Calculated properties

Formula  Space group  Case  Method  Volume [Å^3/atom]
MgTi5  #187  pressurized to 10 GPa  optB88-vdW  16.3
WCoP  #189  -  SOGGA  11.8